CCSD(T)//PBE0-D3(BJ) predicts that the gas-phase reaction CrO2F2 → CrO2F + F (remark: the program warned about an electronic state; a large T1 diagnostic) has a bond dissociation enthalpy, ΔH_298 of 415.7 kJ mol⁻¹.